Compound & Space group & Functional & Rigidity modulus [GPa] & Young modulus [GPa] \\
\hline
Ge2Li2S5 & Pmm2 & r2SCAN+rVV10 & 13 & 35 \\